PBE+D3(BJ) gives $\mathrm{Cd_{S}}^{×}$ in Lu$_2$CdS$_4$ in #227 (28-atom cell, from the pure elements) (remark: doubtful: it includes the strain energy of another functional's geometry) a formation energy E$_f$ of 4.97 eV.
DFT (PBEsol) predicts that a neutral Ru vacancy in RuRhAl2 in P4/mmm (32-atom cell, from the pure elements) has a formation energy E$_f$ of 1.83 eV.
PET-MAD-S 1.6 (machine-learned potential) predicts that $\mathrm{H_{i}}^{×}$ in Ni$_2$B in #140 (24-atom cell, B-rich) has a formation energy E$_f$ of 0.53 eV.
DFT (PBE) predicts that $\mathrm{V_{O}}^{×}$ (3-fold site) in Sr$_3$As$_2$O$_8$ in #166 (52-atom cell, from the pure elements) has a formation energy E$_f$ of 2.68 eV.